[DFT-r2SCAN] Zn₂TiGeN₄ (I-4): magnetic moment = 0.00 μB per atom
[r2SCAN+U] Na₆Ni₃Sn₇O₂₀ (P2₁/m): density = 5.19 g/cm³, energy above competing phases = 37 meV/atom
[DFT-r2SCAN] Tl2AlF5 (P4/mmm): magnetic moment = 0.00 μB per atom
[DFT-HSE06] Sn3Ge2Br8 (P3m1): theoretical least direct gap = 0.43 eV